We ran GGA-PBEsol on half-Heusler CuMgBi (space group F$\bar{4}$3m, No. 216) and found that its wavenumber of the lowest-lying optical phonon at the Brillouin zone centre (negative if imaginary) is 142.9 cm⁻¹.
When Pb$_3$Zn$_3$TeSe$_5$ (space group Cm, No. 8) is calculated with rVV10, the electron band mass is 0.19 mₑ.